Cs₂H₂TeSe (P1, triclinic); r2SCAN; volume per atom 37.6 Å^3/atom
TaMoAs₂ (Imm2, orthorhombic); PET-OMAD-S (machine-learned potential); Voigt–Reuss–Hill shear modulus 83.00 GPa; E_Hill 216.3 GPa; ν_VRH 0.303; polycrystalline longitudinal sound velocity 5.220 km s⁻¹; transverse acoustic velocity vT in polycrystalline form 2.775 km s⁻¹; elastic Debye temperature θD 363.1 K
BaCaSbBr (R3̄m, rhombohedral); PBEsol; low-frequency dielectric constant 11.1
Y₃SiC (Pm3̄m, cubic); HSE06; DOS within ~0.2 eV of EF 0.385 states/eV per atom; Voigt–Reuss–Hill shear modulus 71.81 GPa; E_Hill 170.5 GPa; C11 211.8 GPa; C12 30.29 GPa; C44 61.36 GPa
PbCdTe₂ (P3m1, trigonal); r²SCAN+rVV10; lowest zone-centre optic mode frequency (negative when imaginary) 11.46 cm-1
In2Ge2ScGaS6 (C2); revTPSS (remark: doubtful: it includes the strain energy of another functional's geometry); ΔEf -0.63 eV/atom
Al₂SnTe (I4̄2d, tetragonal); GAM; volume per atom 32.4 Å^3/atom
Ga4PAs2Sb (R3m); HSE06; calculated energy band gap 0.42 eV
Ge₂C₃ (C2/m, monoclinic), on the lattice of Si2C3; mBJ; calculated energy band gap 1.04 eV
Ru₂Pt₃ (R3̄m, rhombohedral); PET-OMat-S (machine-learned potential); Voigt–Reuss–Hill shear modulus 93.88 GPa; E_Hill 250.9 GPa; C11 441.9 GPa; C12 195.2 GPa; C13 156.3 GPa; C33 403.4 GPa
ordered Sn₀.₅Ge₃.₅C (I4̄m2, tetragonal), +1% biaxial strain in the (100) plane; HSE06 (remark: doubtful: the cells may differ in a second way, such as a distortion that only some of them made, so their differences needn't come from the stated change); energy relative to the unstrained structure 0.691 meV per atom; half-trace of the in-plane stress tensor (compression negative) 1.209 GPa
SrHOBr (P63mc); SevenNet-l3i5 (machine-learned potential) (remark: without LO-TO splitting); maximum zone-center phonon frequency (no LO-TO splitting) 3662 cm-1
ordered Sr₀.₅Ca₀.₅Rh₂Sn₂ (Cmmm, orthorhombic), +3% uniaxial strain along [001], other dimensions held; TM; DOS within ~0.2 eV of EF 0.474 states/eV per atom
Rb2HfF4Cl2 (C2/m); PBEsol; ΔEf -2.96 eV/atom
η-Ti₃N₂; MACE-MPA-0 (machine-learned potential); ΔEf -1.51 eV/atom
BeCdSi₂As₄ (I4̄, tetragonal), -2.25% uniaxial strain along [001]; HSE06 (remark: without LO-TO splitting); maximum zone-center phonon frequency (no LO-TO splitting) 480 cm-1
ordered Ba₀.₅Sr₀.₂₅Ca₀.₂₅Te (P2/m, monoclinic); PET-MAD-S 1.6+D3(BJ) (machine-learned potential); volume per atom 38.4 Å^3/atom
K₂AgSbO₄ (I4̄, tetragonal); r2SCAN; ΔEf -1.36 eV/atom
Zn₂BN₂Cl (C2/c, monoclinic); PET-MAD-S 1.6 (machine-learned potential) (remark: without LO-TO splitting); maximum zone-center phonon frequency (no LO-TO splitting) 1713 cm-1
SiGeN₂O (P1, triclinic); r2SCAN; ΔEf -1.19 eV/atom
ScIn2AlN4 (Cmmm), -3% uniaxial strain along [001]; HSE06; calculated energy band gap 2.20 eV
Nb₄Pt (C2/m, monoclinic); SG4; ΔEf -0.24 eV/atom
LaTiTaO6 (P-31c); PBEsol; calculated direct band gap 3.573 eV
CdPbSb2 (I-42d); r2SCAN; calculated density 6.381 g/cc; average nearest-neighbor distance ⟨dNN⟩ 2.853 angstrom; unit-cell parameter a 6.638 angstrom; c-axis length 13.30 angstrom; mean interatomic distance between lead and its 4 nearest neighbouring atoms 2.926 angstrom